Simulation summary

Calculations on a Zn atom (bonded to 4 O; 3.06 Å from the defect) at an O vacancy (charge +2; the missing O was bonded to 3 In and 1 Ga; nearest metals Ga at 2.1 Å, In at 2.3 Å, In at 2.4 Å, In at 2.5 Å and Zn at 3.1 Å) in amorphous InGaZnO4 with LAK on r2SCAN geometries (remark: such values missed their lab check; a learned potential made the glass; includes a lasting rearrangement of the glass) yield a ⁶⁷Zn NQCC (C_Q) of -23.8 MHz.